First-principles data

At the r2SCAN+D3(BJ) level, CuGaI4 in P2/m, monoclinic (remark: doubtful: it includes the strain energy of another functional's geometry) shows a formation energy of -0.6 eV/atom.
At the LDA level, OsNBr in P-6m2, hexagonal shows a formation energy of 0.7 eV/atom.
At the PBEsol+D3(BJ) level, beta-quartz SiO2 shows a formation energy of -2.9 eV/atom. Experimentally, SiO2 (alpha quartz, P3121) has a formation enthalpy of -910.94 kJ/mol.
According to SevenNet-0 (machine-learned potential), Li2IrOsO6 in R-3, rhombohedral has a formation energy of -1.3 eV/atom.
According to MACE-MPA-0 (machine-learned potential), Mg3Zr3Tl2 in Amm2, orthorhombic has a formation energy of 0.0 eV/atom.
At the WC level, GaAlBP3 in C2221, orthorhombic (remark: doubtful: it includes the strain energy of another functional's geometry) shows a formation energy of -0.4 eV/atom.
At the PBEsol level, CdZnO2 in P4/nmm, tetragonal shows a formation energy of -0.8 eV/atom.
According to PBE, VTa3Si4 in Pmmm (remark: doubtful: it includes the strain energy of another functional's geometry) has a formation energy of -0.2 eV/atom.